DFT results

GGA-PBE run on PbSnSTe [R3m, No. 160], (11-20) surface plane, 4.4 Å film finished: mean distance to the closest neighbouring atom = 2.746 angstrom, z_max − z_min of the slab's atomic positions = 2.208 angstrom, closest atom–atom distance = 2.619 angstrom
RPBE run on GaAlB2N4 [P3m1, No. 156], (11-20) surface plane, 4.3 Å film finished: calculated VBM–CBM gap = 1.57 eV
PBE+D3(BJ) run on Mo2S3Te [Cm, No. 8], two-dimensional structure, 1 layer (remark: doubtful) finished: ionization energy = 6.00 eV
GGA-PBEsol run on AuCrS2 [R-3m, No. 166], neutral Cr(Au) center, 32-atom cell, from the pure elements finished: E_form = 0.82 eV
GGA-PBEsol run on Li4SiCPN3 [Amm2, No. 38] finished: average distance between each Si atom and its closest neighbour = 1.608 angstrom
LDA run on InSb [Pmmn, No. 59], (010) surface plane, 12.2 Å film finished: vacuum work function = 4.42 eV; vs experiment: InSb (F-43m): work function 4.77 eV (300 K, photoelectric emission)
r²SCAN run on Ti4C3 [C2/m, No. 12], under +3% of biaxial strain in the (10-10) plane finished: D(E) averaged from about 0.4 eV below to about 0.4 eV above EF = 0.600 states/eV per atom
PBE0@PBE run on Ruddlesden-Popper Ba2PbO4 [I4/mmm], (001) surface, 19.9 Å film finished: CBM depth below vacuum = 2.33 eV